Simulation summary

the reaction N(CH3)2* + NH3* → HN(CH3)2* + NH2* on Mo(111) by r2SCAN+rVV10//rev-vdW-DF2 (remark: the same calculation in rev-vdW-DF2 missed its lab check) → transition-state energy relative to the separately adsorbed reactants 0.83 eV
ZnF* + H* → Zn* + HF* on the Ru(0001) surface by rev-vdW-DF2 (remark: this method missed its lab check; the saddle is only one stage's, and another may be higher; DFT didn't follow the whole path) → transition-state energy relative to the separately adsorbed reactants 1.03 eV